First-principles data

Q: What does r2SCAN+rVV10 give for Si1 Ti1 Y1 (P4/nmm)?
A: The ρ$_{calc}$ is 4.44 g/cc, the energy relative to the most stable decomposition products is -32 meV atom⁻¹, the cohesive energy is 5.45 eV/atom and the DOS at E$_F$ is 0.40 per eV per atom.

Task: estimate the r2SCAN result for B6 O12 S1 Zn4 (I-43m).
Answer: net magnetic moment μ 0.00 μB per atom

Task: estimate the HSE06 result for Pt3 Rb4 S5 (Fmmm).
Answer: calculated band gap 1.98 eV

Q: What does r2SCAN+rVV10 give for As1 Cu1 Ge1 Te1 (P2$_1$/c)?
A: The bulk modulus is 31 GPa.